Simulation summary

When tetragonal AuCu₂Zn [I4̄m2] is calculated with OFR2 (remark: doubtful: it includes the strain energy of another functional's geometry), the E_f is -0.11 eV atom⁻¹.

When tetragonal Ag₂ZnSiTe₄ [I4̄] is calculated with PBEsol, the E_f is -0.13 eV atom⁻¹.

When trigonal Fe₃Co₄Pd₃ [P3m1] is calculated with BEEF-vdW (remark: doubtful: it includes the strain energy of another functional's geometry), the E_f is 0.13 eV atom⁻¹.

When rhombohedral LiF₂H [R3̄m] is calculated with PBEsol+D3(BJ), the E_f is -2.37 eV atom⁻¹. When it is measured, the formation enthalpy is -2.449 eV/atom (298 K).

We ran r²SCAN+SOC on hexagonal Ti₅In [P6̄2m] (remark: doubtful: it includes the strain energy of another functional's geometry) and found that its E_f is -0.09 eV atom⁻¹.

We ran N12 on Sc4Zr [I4/m] (remark: doubtful: it includes the strain energy of another functional's geometry) and found that its E_f is 0.06 eV atom⁻¹.

We ran PBEsol on trigonal Sc₂Rh₃Ga [P3̄m1] and found that its E_f is -0.98 eV atom⁻¹.

When tetragonal Ti₄RhAg [P4/mmm] is calculated with vdW-DF3-opt2 (remark: doubtful: it includes the strain energy of another functional's geometry), the E_f is -0.35 eV atom⁻¹.

We ran MACE-MPA-0 (machine-learned potential) on tetragonal PdIn₂ [I4/mcm] and found that its E_f is -0.40 eV atom⁻¹.

When monoclinic RbO₈ [C2/m] is calculated with HSE06 (remark: doubtful: it includes the strain energy of another functional's geometry), the E_f is 0.09 eV atom⁻¹.

When monoclinic Hf₂Ti₂VSe₁₀ [C2/m] is calculated with r²SCAN+D3(BJ), the E_f is -1.28 eV atom⁻¹.

We ran LDA on orthorhombic SrCa₄Bi₂O₂ [Pmm2] (remark: doubtful: it includes the strain energy of another functional's geometry) and found that its E_f is -1.95 eV atom⁻¹.